First-principles data

[Boltzmann equation in r²SCAN] ZnAs2 (space group P21/c): ratio of coherence conductivity κc to total lattice thermal conductivity κL at 300 K (BTE with the r2SCAN functional) = 1.98 %, max/min LTC anisotropy at 300 K (DFT-r2SCAN + BTE) = 1.31, smallest eigenvalue of the κL tensor at 300 K (r2SCAN-BTE) = 9.36 W/(m K), r2SCAN average phonon linewidth-to-frequency ratio at 300 K = 1.0 %, orientation-averaged phonon thermal conductivity at 300 K from r²SCAN Boltzmann transport calculations = 10.42 W/(m K)
[Boltzmann equation in r²SCAN+D4] CdI2-type HfS₂: ratio of coherence conductivity κc to total lattice thermal conductivity κL at 300 K (BTE with the r2SCAN functional) = 0.67 %, orientation-averaged phonon thermal conductivity at 300 K from r²SCAN Boltzmann transport calculations = 13.04 W/(m K), mode-averaged phonon linewidth normalized by frequency at 300 K in r2SCAN with van der Waals corrections = 2.9 %, smallest eigenvalue of the κL tensor at 300 K (r2SCAN-BTE) = 1.97 W/(m K), maximum-to-minimum directional phonon thermal conductivity ratio at 300 K from vdW-corrected r²SCAN = 9.4
[Boltzmann equation in r²SCAN+rVV10] Hg1 Mg2 S2 Se1 (space group #36): ratio of coherence conductivity κc to total lattice thermal conductivity κL at 300 K (BTE with the r2SCAN functional) = 8.69 %, max/min LTC anisotropy at 300 K (DFT-r2SCAN + BTE) = 1.92, smallest eigenvalue of the κL tensor at 300 K (r2SCAN-BTE) = 1.24 W/(m K), average phonon broadening relative to mode frequency at 300 K from the BTE with the r2SCAN functional = 3.14 %, direction-averaged lattice thermal conductivity κL at 300 K from dispersion-corrected r2SCAN = 1.86 W/(m K)
[Boltzmann equation in r²SCAN] Ba1 O6 Ru1 Te1 (space group #149): ratio of coherence conductivity κc to total lattice thermal conductivity κL at 300 K (BTE with the r2SCAN functional) = 3.92 %, r2SCAN average phonon linewidth-to-frequency ratio at 300 K = 1.6 %
[Boltzmann equation in r²SCAN] lukkulaisvaaraite (Ag₂Pd₁₄Te₉): ratio of coherence conductivity κc to total lattice thermal conductivity κL at 300 K (BTE with the r2SCAN functional) = 33.36 %, average phonon broadening relative to mode frequency at 300 K from the BTE with the r2SCAN functional = 4.34 %
[Boltzmann equation in r²SCAN+rVV10] In3 S6 Sc1 (space group #146): ratio of coherence conductivity κc to total lattice thermal conductivity κL at 300 K (BTE with the r2SCAN functional) = 7.92 %, max/min LTC anisotropy at 300 K (DFT-r2SCAN + BTE) = 1.19, smallest eigenvalue of the κL tensor at 300 K (r2SCAN-BTE) = 2.83 W/(m K), average phonon broadening relative to mode frequency at 300 K from the BTE with the r2SCAN functional = 2.83 %, direction-averaged lattice thermal conductivity κL at 300 K from dispersion-corrected r2SCAN = 3 W/(m K)
[Boltzmann equation in r²SCAN] In4 O9 Sc2 (space group #165): ratio of coherence conductivity κc to total lattice thermal conductivity κL at 300 K (BTE with the r2SCAN functional) = 5.00 %, max/min LTC anisotropy at 300 K (DFT-r2SCAN + BTE) = 1.00, smallest eigenvalue of the κL tensor at 300 K (r2SCAN-BTE) = 10.38 W/(m K), average phonon broadening relative to mode frequency at 300 K from the BTE with the r2SCAN functional = 1.79 %, Tr(κL)/3 (r2SCAN, T = 300 K) = 10.4 W/(m K)
[Boltzmann equation in r²SCAN+rVV10] Cd2 Mg1 S3 (space group #36): ratio of coherence conductivity κc to total lattice thermal conductivity κL at 300 K (BTE with the r2SCAN functional) = 1.36 %, max/min LTC anisotropy at 300 K (DFT-r2SCAN + BTE) = 1.28, smallest eigenvalue of the κL tensor at 300 K (r2SCAN-BTE) = 5.42 W/(m K), average phonon broadening relative to mode frequency at 300 K from the BTE with the r2SCAN functional = 1.32 %, direction-averaged lattice thermal conductivity κL at 300 K from dispersion-corrected r2SCAN = 6.13 W/(m K)
[Boltzmann equation in r²SCAN] double perovskite Ba₂ScTaO₆: ratio of coherence conductivity κc to total lattice thermal conductivity κL at 300 K (BTE with the r2SCAN functional) = 4.90 %, max/min LTC anisotropy at 300 K (DFT-r2SCAN + BTE) = 1.00, smallest eigenvalue of the κL tensor at 300 K (r2SCAN-BTE) = 7.53 W/(m K), average phonon broadening relative to mode frequency at 300 K from the BTE with the r2SCAN functional = 1.79 %, Tr(κL)/3 (r2SCAN, T = 300 K) = 7.53 W/(m K)
[Boltzmann equation in r²SCAN+rVV10] Si1 Te4 Zn2 (space group #121): ratio of coherence conductivity κc to total lattice thermal conductivity κL at 300 K (BTE with the r2SCAN functional) = 1.00 %, max/min LTC anisotropy at 300 K (DFT-r2SCAN + BTE) = 1.45, smallest eigenvalue of the κL tensor at 300 K (r2SCAN-BTE) = 4.73 W/(m K), average phonon broadening relative to mode frequency at 300 K from the BTE with the r2SCAN functional = 1.00 %, direction-averaged lattice thermal conductivity κL at 300 K from dispersion-corrected r2SCAN = 5.43 W/(m K)
[Boltzmann equation in r²SCAN] Ac1 O4 Ta1 (space group #36): ratio of coherence conductivity κc to total lattice thermal conductivity κL at 300 K (BTE with the r2SCAN functional) = 14.38 %, max/min LTC anisotropy at 300 K (DFT-r2SCAN + BTE) = 3.74, smallest eigenvalue of the κL tensor at 300 K (r2SCAN-BTE) = 1.42 W/(m K), average phonon broadening relative to mode frequency at 300 K from the BTE with the r2SCAN functional = 3.61 %, orientation-averaged phonon thermal conductivity at 300 K from r²SCAN Boltzmann transport calculations = 3.09 W/(m K), mean phonon thermal conductivity κph at 300 K and 20 nm grain size calculated with the r2SCAN functional = 2.1 W/(m K)
[Boltzmann equation in r²SCAN] Al3 Cr1 Mg2 S8 (space group #166): ratio of coherence conductivity κc to total lattice thermal conductivity κL at 300 K (BTE with the r2SCAN functional) = 3.45 %, r2SCAN average phonon linewidth-to-frequency ratio at 300 K = 1.1 %
[Boltzmann equation in r²SCAN] Bi1 O3 Sc1 (space group #161): ratio of coherence conductivity κc to total lattice thermal conductivity κL at 300 K (BTE with the r2SCAN functional) = 14.79 %, κph anisotropy (most conductive over least conductive direction) at T = 300 K in r2SCAN = 1.04, lattice thermal conductivity along the least conductive direction at 300 K (r2SCAN) = 3.35 W/(m K), r2SCAN average phonon linewidth-to-frequency ratio at 300 K = 4.5 %, orientation-averaged phonon thermal conductivity at 300 K from r²SCAN Boltzmann transport calculations = 3.39 W/(m K)
[Boltzmann equation in r²SCAN] Ga1 Na1 P1 (space group #12): ratio of coherence conductivity κc to total lattice thermal conductivity κL at 300 K (BTE with the r2SCAN functional) = 2.84 %, max/min LTC anisotropy at 300 K (DFT-r2SCAN + BTE) = 2.55, smallest eigenvalue of the κL tensor at 300 K (r2SCAN-BTE) = 2.84 W/(m K), average phonon broadening relative to mode frequency at 300 K from the BTE with the r2SCAN functional = 2.48 %, Tr(κL)/3 (r2SCAN, T = 300 K) = 5.5 W/(m K)
[Boltzmann equation in r²SCAN+rVV10] PbAu2F8 (space group P-1): ratio of coherence conductivity κc to total lattice thermal conductivity κL at 300 K (BTE with the r2SCAN functional) = 11.66 %, max/min LTC anisotropy at 300 K (DFT-r2SCAN + BTE) = 3.20, smallest eigenvalue of the κL tensor at 300 K (r2SCAN-BTE) = 1.09 W/(m K), average phonon broadening relative to mode frequency at 300 K from the BTE with the r2SCAN functional = 4.22 %, direction-averaged lattice thermal conductivity κL at 300 K from dispersion-corrected r2SCAN = 2.15 W/(m K)
[Boltzmann equation in r²SCAN] LaMg2ZnP3 (space group P63/mmc): ratio of coherence conductivity κc to total lattice thermal conductivity κL at 300 K (BTE with the r2SCAN functional) = 1.47 %, max/min LTC anisotropy at 300 K (DFT-r2SCAN + BTE) = 2.44, smallest eigenvalue of the κL tensor at 300 K (r2SCAN-BTE) = 4.26 W/(m K), average phonon broadening relative to mode frequency at 300 K from the BTE with the r2SCAN functional = 1.23 %, orientation-averaged phonon thermal conductivity at 300 K from r²SCAN Boltzmann transport calculations = 8.35 W/(m K)
[Boltzmann equation in r²SCAN] Hg2SnSiP4 (space group I-4): ratio of coherence conductivity κc to total lattice thermal conductivity κL at 300 K (BTE with the r2SCAN functional) = 2.84 %, max/min LTC anisotropy at 300 K (DFT-r2SCAN + BTE) = 1.22, smallest eigenvalue of the κL tensor at 300 K (r2SCAN-BTE) = 1.74 W/(m K), average phonon broadening relative to mode frequency at 300 K from the BTE with the r2SCAN functional = 1.41 %, Tr(κL)/3 (r2SCAN, T = 300 K) = 2 W/(m K)
[Boltzmann equation in r²SCAN+rVV10] Al1 Ge1 Te3 (space group #162): ratio of coherence conductivity κc to total lattice thermal conductivity κL at 300 K (BTE with the r2SCAN functional) = 3.84 %, r2SCAN average phonon linewidth-to-frequency ratio at 300 K = 2.4 %
[Boltzmann equation in r²SCAN] Li4 S4 Ti1 (space group #121): ratio of coherence conductivity κc to total lattice thermal conductivity κL at 300 K (BTE with the r2SCAN functional) = 4.32 %, max/min LTC anisotropy at 300 K (DFT-r2SCAN + BTE) = 1.59, smallest eigenvalue of the κL tensor at 300 K (r2SCAN-BTE) = 2.59 W/(m K), average phonon broadening relative to mode frequency at 300 K from the BTE with the r2SCAN functional = 3.40 %, Tr(κL)/3 (r2SCAN, T = 300 K) = 3.61 W/(m K)
[Boltzmann equation in r²SCAN+rVV10] double perovskite Sr₂LaBiO₆: ratio of coherence conductivity κc to total lattice thermal conductivity κL at 300 K (BTE with the r2SCAN functional) = 21.02 %, maximum-to-minimum directional phonon thermal conductivity ratio at 300 K from vdW-corrected r²SCAN = 1.13, smallest principal value of the lattice thermal conductivity tensor at 300 K from r²SCAN with van der Waals interactions = 2.00 W/(m K), mode-averaged phonon linewidth normalized by frequency at 300 K in r2SCAN with van der Waals corrections = 4.1 %, orientation-averaged phonon thermal conductivity at 300 K from r²SCAN Boltzmann transport calculations = 2.10 W/(m K)
[Boltzmann equation in r²SCAN] ZnBeGe2N4 (space group I-4): ratio of coherence conductivity κc to total lattice thermal conductivity κL at 300 K (BTE with the r2SCAN functional) = 0.20 %, max/min LTC anisotropy at 300 K (DFT-r2SCAN + BTE) = 1.22, smallest eigenvalue of the κL tensor at 300 K (r2SCAN-BTE) = 47.41 W/(m K), average phonon broadening relative to mode frequency at 300 K from the BTE with the r2SCAN functional = 0.34 %, orientation-averaged phonon thermal conductivity at 300 K from r²SCAN Boltzmann transport calculations = 50.85 W/(m K)
[Boltzmann equation in r²SCAN] Ag2ZnGeSeS3 (space group Cm): ratio of coherence conductivity κc to total lattice thermal conductivity κL at 300 K (BTE with the r2SCAN functional) = 17.44 %, max/min LTC anisotropy at 300 K (DFT-r2SCAN + BTE) = 1.51, smallest eigenvalue of the κL tensor at 300 K (r2SCAN-BTE) = 0.72 W/(m K), r2SCAN average phonon linewidth-to-frequency ratio at 300 K = 6.6 %, orientation-averaged phonon thermal conductivity at 300 K from r²SCAN Boltzmann transport calculations = 0.95 W/(m K)
[Boltzmann equation in r²SCAN+D4] Ge1 Te4 Zr1 (space group #36): ratio of coherence conductivity κc to total lattice thermal conductivity κL at 300 K (BTE with the r2SCAN functional) = 1.45 %, orientation-averaged phonon thermal conductivity at 300 K from r²SCAN Boltzmann transport calculations = 3.70 W/(m K), mode-averaged phonon linewidth normalized by frequency at 300 K in r2SCAN with van der Waals corrections = 1.4 %, smallest principal value of the lattice thermal conductivity tensor at 300 K from r²SCAN with van der Waals interactions = 0.828 W/(m K), max/min LTC anisotropy at 300 K (DFT-r2SCAN + BTE) = 9.20
[Boltzmann equation in r²SCAN+rVV10] wurtzite CdTe (space group #186): ratio of coherence conductivity κc to total lattice thermal conductivity κL at 300 K (BTE with the r2SCAN functional) = 1.47 %, max/min LTC anisotropy at 300 K (DFT-r2SCAN + BTE) = 1.07, smallest eigenvalue of the κL tensor at 300 K (r2SCAN-BTE) = 3.78 W/(m K), average phonon broadening relative to mode frequency at 300 K from the BTE with the r2SCAN functional = 2.98 %, orientation-averaged phonon thermal conductivity at 300 K from r²SCAN Boltzmann transport calculations = 3.86 W/(m K), average lattice thermal conductivity at 300 K for a grain size of 20 nm (r2SCAN+rVV10) = 1.23 W/(m K); vs observed: CdTe (F-43m): thermal conductivity = 6.28 W/(m K) (lattice part)